At the r2SCAN meta-GGA level, the (102) surface of BeGe2N4Zn (space group I-4, tetragonal) shows a γ_surf of 2.15 J/m².
According to r2SCAN meta-GGA, the (010) surface of Br2Cu3Se (space group Imm2, orthorhombic) has a γ_surf of 0.11 J/m².